Task: estimate the PBEsol result for a film, in (100) orientation, of RuRh8 intermetallic (~8 Å slab cut parallel to {110} of the cubic parent structure, with Au occupying the outermost Rh sites).
Answer: E_vac − EF 5.26 eV

Q: What does HSE06 give for an Al dopant on a Zn site (Al_Zn) in MgAuZn2 intermetallic [I4/mmm, tetragonal] (1 out of 16)?
A: The DOS near EF (about ±0.4 eV) is 0.211 states/eV per atom.

Q: What does HSE12s give for a film, in (001) orientation, of Ti2Co intermetallic (~10 Å slab cut parallel to {100} of the cubic parent structure, with Nb occupying the outermost Ti sites) (remark: doubtful)?
A: The E_vac − EF is 4.09 eV.

Task: estimate the r2SCAN result for a Sc dopant on a Zr site (Sc_Zr) (site 2 of 4) in zirconium vanadium nitride Zr4V3N7 [R3m, rhombohedral] (8.33% Sc doping) (remark: doubtful: the cells may differ in a second way, such as a distortion that only some of them made, so their differences needn't come from the stated change).
Answer: unit-cell edge length a 3.132 Å, length of lattice vector c 52.29 Å, ⟨d⟩ from the doped site to its 6 NNs 2.218 Å and volumetric strain based on volume per atom -0.415 %

Task: estimate the r²SCAN+D3(BJ)-ATM result for the (11-20) facet of strontium magnesium phosphide SrMg5P4 [P-3m1, trigonal] (4.2-Å-thick slab).
Answer: EA 2.71 eV

Task: estimate the PET-OMat-S (machine-learned potential) result for a Ga dopant on a Pb site (Ga_Pb) (site 5 of 5) in Pb5Se2Sn2Te5 [Cm, monoclinic] (1 out of 15).
Answer: ΔE_sub 0.47 eV

Q: What does HSE12s give for the (11-20) facet of cesium ytterbium sulfide CsYbS2 [R-3m, rhombohedral] (5.9-Å-thick slab) (remark: 4f levels left out)?
A: The calculated E_gap is 2.67 eV.

Q: What does r2SCAN give for the (100) facet of NbPd7 intermetallic [I4/mmm, tetragonal] (7.8-Å-thick slab)?
A: The specific surface energy is 1.89 J/m2.

Task: estimate the PBEsol result for Co substituting for Pt in PtPd4InGe [P4/mmm] (1 in 4).
Answer: ΔE_sub 1.31 eV

Q: What does r²SCAN+SOC give for the (010) surface of Na6CdGe2 [C2/m] (5.2 Å film)?
A: The specific surface energy is 0.34 J/m2.

Q: What does PET-OMat-S (machine-learned potential) give for FeCoPd2 intermetallic [I4/mmm, tetragonal] (remark: without LO-TO splitting)?
A: The ω_max(Γ) is 224 cm-1.

Task: estimate the r2SCAN result for InGa5Sb6 [R3].
Answer: unit-cell edge length a 7.567 Å and length of lattice vector c 21.62 Å

Q: What does HSE06 give for KNi2TeSe [Cmcm]?
A: The calculated E_gap is 0.00 eV.

Task: estimate the r²SCAN+SOC result for a two-dimensional (2D) nanosheet of hafnium titanium sulfide Hf3TiS8 [R-3m, rhombohedral] (layer count 1) (remark: doubtful: it includes the strain energy of another functional's geometry).
Answer: formation energy per atom -1.72 eV per atom

Task: estimate the PBEsol result for the (11-20) surface of NiCuAl3 [R3m] (8.3 Å film).
Answer: specific surface energy 1.48 J/m2

Q: What does PBEsol give for Ge2HfNi2Si2Zr3 [Cm, monoclinic]?
A: The formation energy per atom is -0.93 eV per atom.

Task: estimate the MS2 result for the (010) surface of InGaSb2 [Pmc21] (7.7 Å film).
Answer: calculated Eg (direct) 0.696 eV
In the lab, bulk Ga0.5In0.5Sb (alloy, F-43m) shows a band gap of 0.34 eV.

Q: What does PBEsol give for Ca4Al6O13 [I-43m]?
A: The calculated maximum gap around the Fermi energy is 3.963 eV and the calculated occupied-unoccupied gap is 3.963 eV.

Q: What does r²SCAN+SOC give for the (110) facet of La8Zn intermetallic [I4/mmm, tetragonal] (15.1-Å-thick slab)?
A: The E_vac − EF is 2.89 eV.

Q: What does LAK give for the yttrium bismuth selenide YBiSe [P4/nmm, tetragonal] (remark: doubtful: the k-mesh, or the interpolation on it, may be too coarse)?
A: The DOS near EF (about ±0.4 eV) is 0.083 states/eV per atom.

Task: estimate the PBEsol result for Ag2CoCu3Ni6Sn4 [Cm, monoclinic].
Answer: calculated E_gap 0.00 eV

Task: estimate the LDA result for Mn substituting for Cu in Cu2CdSnTe4 [I-42m] (6.25% Mn) (remark: doubtful: the moment doesn't fit the electron count, so bands are partly filled on this k-mesh).
Answer: total magnetization of the cell 4.75 μB and maximum site-projected spin moment 4.550 μB

Task: estimate the PBEsol result for the (10-10) facet of gold tin antimonide AuSn2Sb [R-3m, rhombohedral] (3.6-Å-thick slab).
Answer: nearest-neighbor distance averaged over all atoms 2.826 Å, film thickness (nucleus to nucleus) 3.175 Å and min. internuclear distance 2.707 Å

Q: What does HSE06 give for the (010) facet of Pd5CuGa6 intermetallic [Cmmm, orthorhombic] (13.0-Å-thick slab)?
A: The calculated E_gap is 0.00 eV.